Within r2SCAN+rVV10, a shorted capacitor of wurtzite Al0.86B0.14N (0001) between Pt(111) electrodes (8 cation planes thick, ordered alloy with zigzag chains of the rarer cation, fcc Pt strained to fit the film, abrupt single-domain model, at the interface that the polarization points away from) (remark: not checked against measurements; an electrode reconstructed) is found to have an areal density of contacts between nitrogen in the film and platinum in the electrode of 12.6 per nm², a closest N(film)···Pt(electrode) contact of 2.10 Å, an interatomic distance averaged over N(film)···Pt(electrode) contacts of 2.17 Å, an areal density of contacts between aluminum in the film and platinum in the electrode of 16.1 per nm², a closest Al(film)···Pt(electrode) contact of 2.65 Å and an interatomic distance averaged over Al(film)···Pt(electrode) contacts of 2.90 Å.